At the HSE06+D3 level, C4H7BrClNS2 (Cc) shows a shortest bond length from H to its first coordination sphere of 1.086 Å and a maximum first-shell bond length around hydrogen of 1.095 Å.

According to HSE06+D3, C8H10 (P2_1/c) has a shortest bond length from H to its first coordination sphere of 1.082 Å and a maximum first-shell bond length around hydrogen of 1.094 Å.

According to PBEsol, H2KO3PS (Cm) (remark: doubtful) has a shortest bond length from H to its first coordination sphere of 1.061 Å and a maximum first-shell bond length around hydrogen of 1.061 Å.

At the r²SCAN+D3(BJ) level, C7H3IN4 (P2_1) shows a shortest bond length from H to its first coordination sphere of 1.080 Å and a maximum first-shell bond length around hydrogen of 1.082 Å.

At the HSE06+D3 level, C2H4N2O2 (P2_1/c) shows a shortest bond length from H to its first coordination sphere of 1.036 Å and a maximum first-shell bond length around hydrogen of 1.093 Å.

At the HSE06+D3 level, C10H10Br4N2Pt (C2/m) shows a shortest bond length from H to its first coordination sphere of 1.030 Å and a maximum first-shell bond length around hydrogen of 1.082 Å.

At the HSE06+D3 level, LiH3N3C3Se3Cl (R3m) (at a pressure of 2 GPa) (remark: doubtful: two programs disagree under rev-vdW-DF2) shows a shortest bond length from H to its first coordination sphere of 1.019 Å and a maximum first-shell bond length around hydrogen of 1.019 Å.

According to r²SCAN+D3(BJ), C2H8IN (C2/m) has a shortest bond length from H to its first coordination sphere of 1.040 Å and a maximum first-shell bond length around hydrogen of 1.088 Å.

At the r²SCAN+D3(BJ) level, C4H8N2OS (P2_1/c) shows a shortest bond length from H to its first coordination sphere of 1.013 Å and a maximum first-shell bond length around hydrogen of 1.096 Å.

According to HSE06+D3, C10H8 (P21/c) has a shortest bond length from H to its first coordination sphere of 1.083 Å and a maximum first-shell bond length around hydrogen of 1.084 Å.